Calculated properties

bare Ru(0001) surface, surface Ru atom (bonded to H and 9 Ru; level with the adsorbate-free surface's top heavy atom; one of 4 alike) beside reacted H2 (split into 2 × H (on Ru)), coverage 0.99 per nm² by r2SCAN ΔSCF on r2SCAN+rVV10 geometries (remark: other products may be lower) => Ru 3d5/2 XPS peak position on a Fermi-referenced binding-energy scale calibrated with one measured line 279.68 eV, Ru 3d5/2 binding energy shift relative to the substrate peak -0.32 eV, Ru 3d5/2 CLS in the initial-state approximation, relative to the substrate peak -0.25 eV, Ru 3d5/2 XPS shift due to final-state effects, measured from the substrate's own peak -0.07 eV
bare RuAl(110), surface Ru atom (bonded to 6 Al and 4 Ru, and to F of the adsorbate; level with the adsorbate-free surface's top heavy atom) beside intact adsorbed TiF4, coverage 1.00 per nm² by PBEsol ΔSCF on r2SCAN+rVV10 geometries (remark: its lab check passed, but had no case like this; its calibration, in a metal, may not carry over) => Ru 3d5/2 XPS peak position on a Fermi-referenced binding-energy scale calibrated with one measured line 278.72 eV